Computed values

clean Al(111), ordered monolayer of the alkyne C6H10 (R-C≡CH → RCC* + ½ H2, R = butyl), 1-molecule cell, 4.84 molecules/nm²
functional: r²SCAN+rVV10 on rev-vdW-DF2 geometries
remark: not checked against measurements; a thicker slab binds a little more weakly
reaction energy per molecule relative to the uncoated surface and gas-phase molecules (negative = favorable): -0.69 eV

bare Rh(111), ordered monolayer of the sulfonic acid C18H38O3S (R-SO3H → RSO3* + ½ H2, R = octadecyl), 4.02 molecules per nm², 1 per cell
functional: r²SCAN+rVV10 on rev-vdW-DF2 geometries
remark: not checked against measurements
reaction energy per molecule relative to the uncoated surface and gas-phase molecules (negative = favorable): -2.97 eV
φ (uncoated substrate): 5.24 eV

unpassivated (110) face of rutile-structured TiO2, ordered monolayer of the sulfonic acid C18H38O3S (R-SO3H → RSO3* + H*, R = octadecyl, H* on a surface anion), 2-molecule cell, 3.49 molecules/nm²
functional: r²SCAN+rVV10 on rev-vdW-DF2 geometries
remark: not checked against measurements; sensitive to the slab's thickness
reaction energy per molecule relative to the uncoated surface and gas-phase molecules (negative = favorable): -3.50 eV

clean Pt(111), ordered monolayer of the phosphonic acid C4H11O3P (R-PO(OH)2 → RPO3* + H2, R = butyl), 1-molecule cell, 3.75 molecules/nm²
functional: BEEF-vdW on rev-vdW-DF2 geometries
remark: not checked against measurements
reaction energy per molecule relative to the uncoated surface and gas-phase molecules (negative = favorable): 0.45 eV
φ (uncoated substrate): 5.92 eV

clean Ir(111), ordered monolayer of the amine C4H11N (R-NH2 → RNH2*, R = butyl), 1-molecule cell, 5.24 molecules/nm²
functional: optB88-vdW on rev-vdW-DF2 geometries
remark: not checked against measurements; a thicker slab probably binds a little more strongly
reaction energy per molecule relative to the uncoated surface and gas-phase molecules (negative = favorable): -1.35 eV

bare tetragonal SrTiO3(001), TiO2-ended, ordered monolayer of the carboxylic acid C9H18O2 (R-COOH → RCOO* + H*, R = octyl, H* on a surface anion), 4.95 molecules per nm², 3 per cell
functional: BEEF-vdW on rev-vdW-DF2 geometries
remark: not checked against measurements
reaction energy per molecule relative to the uncoated surface and gas-phase molecules (negative = favorable): -1.84 eV